Calculated properties

Crystal & Space group & Case & Theory & Remark & Calculated Eg [eV] \\
\hline
KNaGeF6 & F-43m & (001) plane strained biaxially by -0.5% & GW (G0W0@PBE) & - & 10.38 \\
GeC (germanium carbide) & R-3m & - & PBE0@PBE & doubtful: differences from other cells or methods may come from unequal k-meshes, smearings or other settings & 1.75 \\
1T-tantalum disulphide & - & +0.5% strain applied along the [1-100] axis & PBE+D3(BJ) & - & 0.00 \\
ordered MoSe0.75S1.25 & Cm & - & r2SCAN+D3(BJ) & - & 0.92 \\